Calculated properties

With ωB97M-V//ωB97X-D3(BJ), we obtain for the gas-phase dissociative electron attachment e⁻ + SiF3(OAc) → SiF2(OAc) + F⁻ (remark: not checked against measurements) a thermochemical threshold energy at 0 K of 3.67 eV.
With rev-vdW-DF2, we obtain for the bond-breaking step MoO2Cl2* → MoO2Cl* + Cl* on chlorine-precovered molybdenum (110), 8.0 Cl nm⁻² (slab area 1.12 × 10⁻¹⁴ cm² per cell) (remark: the layer rearranges into a higher form than its reference, and a lower one may exist) a Mo-Cl distance in the transition state (breaking bond) of 3.08 Å, a magnitude of the transition state's imaginary frequency (rigid slab) of 68 cm-1, a net Bader charge on the adsorbate in the transition state of -2.08 e and a zero-point correction to the forward barrier of -0.02 eV.
With TASK, we obtain for interstitial H near the interfaces of HfO2 on an interfacial SiO2 layer on Si(001) (6.5 Å on the Si side of interface 1, the top Si(001) face under SiO2, coordinated by 2 Si at charge +1 and by 1 Si at charge -1) (remark: one site in one model; its depth differs with its charge; the same calculation in HSE06 missed its lab check) an effective correlation energy U (charge 0) of -0.09 eV.
Calculations on an O vacancy with added F near the interface of amorphous SiO2 on amorphous InGaZnO4 (0.8 Å into the amorphous InGaZnO4 from interface 1) with HISS (remark: one site in one model; not checked against measurements) yield a binding energy (positive if bound) relative to a free F atom (charge +1 before and after) of 7.01 eV.